Computed values

compound  theory  remark  result
amorphous silicon-antimony-tellurium (40 at.% Si, 22 at.% Sb and 38 at.% Te)  r2SCAN+rVV10  a learned potential made the glass  volumetric mass density 4.598 g/cm^3; Young's modulus 29.474 GPa; average CN 3.047; mean nearest-neighbour bond distance 2.582 Å; energy of formation 0.088 eV per atom
iron-tungsten-boron metallic glass (62 at.% Fe, 5 at.% W and 33 at.% B)  DFT (r2SCAN)  a learned potential made the glass  density d 8.01 g/cm^3